Calculated properties

Crystal  Symmetry  Theory  Minimum Pd–Pd interatomic distance [Å]  NN Pd–In separation [Å]  NN Ca–Pd separation [Å]  NN Ca–In separation [Å]
rhombohedral In$_{2}$Pd$_{7}$Ca$_{3}$  R-3m, #166  r2SCAN  2.69  2.70  3.17  3.25